Simulation summary

Crystal	Space group	Case	Method	Remark	Result
KRhSe2	P-3m1	(11-20) surface, 9.6 Å film	LDA	-	VBM depth below vacuum 3.83 eV
In3P2As	Pmn21	(100) surface, 6.3 Å film	PBEsol	-	electron affinity χ 4.63 eV
CdHg₅S₂Te₄	P3m1	selenium atom occupying a tellurium lattice site (site 3 of 4), 1 of 12 replaced	r2SCAN	-	cell parameter a 4.484 Å; unit-cell edge length c 21.97 Å; mean distance between the dopant and its 4 nearest neighbours 2.680 Å; ΔV_atom/V_atom -1.094 %
BaZrAs₂O₈	P3̄	titanium atom occupying an arsenic lattice site, 1 of 6 replaced	TASK	-	total magnetic moment per cell 1 μB; maximum site-projected spin moment 0.492 μB
Sr₂GeAsSb (100) surface	P1̄	film 13.5 angstroms in thickness	rMS-RPBEl	-	electron affinity χ 2.80 eV
MnPd₉Au₂	P4/mmm	platinum atom occupying a gold lattice site, 1 of 8 replaced	r2SCAN+rVV10	doubtful: it includes the strain energy of another functional's geometry	substitution energy E_sub 0.25 eV
ZrMoGe (010) surface	Pnma	film 5.3 angstroms in thickness	r2SCAN	-	DOS within ~0.2 eV of EF 0.893 states/eV per atom
Ca₅ZnO₆	C2/m	mercury atom occupying a zinc lattice site, 1 of 4 replaced	SOGGA	-	calculated largest energy gap near the Fermi level 2.593 eV; calculated ε(lowest unoccupied) − ε(highest occupied) 2.593 eV
ordered In₀.₂₅Ga₀.₇₅As	Pm	germanium atom occupying an arsenic lattice site (site 3 of 4), 1 of 16 replaced	r2SCAN	-	substitution energy E_sub 1.39 eV
Ti₂Ru₅Al₃ (110) surface	P2/m	film 5.5 angstroms in thickness	r2SCAN	-	DOS within ~0.2 eV of EF 0.640 states/eV per atom
Nb₂Mo₂AlC₃	P6₃/mmc	cadmium atom occupying an aluminum lattice site, 16.7% Cd doping	PBEsol	-	DOS within ~0.4 eV of EF 0.438 states/eV per atom
TiF3	Pm-3m	-	MS1	-	DOS within ~0.4 eV of EF 0.543 states/eV per atom; spin polarisation near the Fermi level 99.99 %; maximum site-projected spin moment 0.948 μB
Co2Ga3	P-3m1	neutral Co interstitial, 30-atom cell, Ga-rich	SevenNet-0 (machine-learned potential)	-	formation enthalpy 0.44 eV
Zr₂TiNb₂N₅	I4mm	-	SevenNet-0 (machine-learned potential)	-	lowest Γ-point phonon frequency excluding acoustic modes (imaginary reported as negative) 74.42 cm⁻¹
calcium stannate	-	(110)-cut slab, around 12 Å in thickness, indices relative to the ordered structure's axes, outermost Ca exchanged for Pb	r2SCAN	-	electron affinity χ 3.45 eV
Y₆FeSn₂ (101̄0) surface	P6̄2m	film 13.9 angstroms in thickness	PBEsol	-	DOS within ~0.2 eV of EF 1.008 states/eV per atom; spin polarisation near the Fermi level 1.78 %; maximum site-projected spin moment 1.228 μB
K₅AuBi₂	R3̄m	sodium atom occupying a potassium lattice site (next to 6 Bi and 8 K), 1 of 20 replaced	r2SCAN	-	substitution energy E_sub 0.39 eV
CsAgZrF6	P312	-	DD-r2SCANH	-	calculated largest energy gap near the Fermi level 9.039 eV; calculated ε(lowest unoccupied) − ε(highest occupied) 9.039 eV
K₃NO₃	I4cm	chlorine atom occupying an oxygen lattice site (6-fold site), 1 of 12 replaced	MS-B86bl	-	calculated largest energy gap near the Fermi level 1.122 eV; calculated ε(lowest unoccupied) − ε(highest occupied) 0.000 eV
LaScPd2	P4/mmm	neutral Pd-on-Sc antisite, 32-atom cell, from the pure elements	r2SCAN+SOC	-	formation enthalpy 0.93 eV
Nb₂WSeS₅	Cm	-	r2SCAN+D3(BJ)	-	mean nearest-neighbour (NN) distance of selenium for a coordination number of 3 2.575 Å; mean nearest-neighbour (NN) distance of sulfur for a coordination number of 3 2.465 Å
Zr₃VN₄	R3̄m	cobalt atom occupying a vanadium lattice site, 1 of 4 replaced	PBEsol	-	spin polarisation near the Fermi level 13.64 %
NiCu₃	P4/mmm	neutral nickel-on-copper antisite defect (next to 12 Cu), 32-atom supercell	r2SCAN	-	DOS within ~0.4 eV of EF 0.762 states/eV per atom
Ba8Sr3CaN4Bi4	I4/mmm	-	SevenNet-0 (machine-learned potential)	-	compression modulus 41 GPa